Simulation summary

Q: What does r²SCAN give for Ag2GeS3 (space group Cmc21) (remark: without LO-TO splitting)?
A: The highest optical phonon frequency at Γ is 415 cm-1.